| crystal | space group | case | method | remark | result |
|---|---|---|---|---|---|
| NaMg2AlSe4 | I-42m | (100) surface, 15.7 Å film | PET-MAD-S 1.6 (machine-learned potential) | - | specific surface energy 0.68 J m⁻² |
| TiO2-II | Pbcn | Cu substituting for Ti, 12.5% Cu | r2SCAN | - | length of lattice vector a 4.533 Å; b lattice parameter 5.493 Å; c-axis lattice parameter 4.879 Å; ⟨dNN⟩ (dopant site, 6-fold coordination) 1.945 Å; relative change in volume per atom -0.935 % |
| GaAlAs2 | P3m1 | neutral Al vacancy (site 3 of 3), 36-atom cell | LDA | - | computed HOMO-LUMO energy gap ΔEHL 0.000 eV |
| Ti8GaC4 | C2/m | Ta substituting for Ti (site 2 of 2), 1 in 16 | r2SCAN-L | - | N(E) within ~0.4 eV of EF 0.579 states/eV per atom |
| HgC4N2H4Br2 | #12 | neutral vacant H site (Va_{H}), 26-atom cell, from the pure elements | LDA | doubtful: it includes the strain energy of another functional's geometry | defect formation enthalpy ΔHf 3.01 eV |
| VW8 | #139 | - | HSE06 | doubtful: it includes the strain energy of another functional's geometry | formation enthalpy -0.05 eV/atom |
| Ti3CrAl2C2 | P3m1 | V substituting for Ti (site 3 of 3), 1 in 12 | r2SCAN | - | N(E) within ~0.4 eV of EF 0.490 states/eV per atom |
| C4GaHf8InTe2 | #44 | - | r2SCAN | - | average distance between In and its 6 nearest neighbours 3.059 Å |
| (110) Al5Ni4Ti surface | #123 | 8.0 Å film | r2SCAN | - | N(E) within ~0.2 eV of EF 0.546 states/eV per atom |
| C4MoTiZr2 | #2 | P atom occupying a C lattice site (P_{C}) (next to 2 Mo, 1 Ti and 3 Zr), 1 in 16 | HSE06 | - | energy of substitution 0.09 eV |
| Mn2SiW | #123 | - | PBEsol+DMFT | - | largest local d moment surviving at long times in the paramagnet 0.097 μB; max. instantaneous d moment 1.806 μB |
| Ag2AlCu2Ga2InSe4Te4 | #5 | - | r2SCAN | - | directionally averaged hole effective mass (harmonic mean) 0.232 m0; enthalpy of mixing ΔH_mix from the C2 end members AgCuAlGaSe2Te2 and AgCuInGaSe2Te2 3.763 meV atom⁻¹ |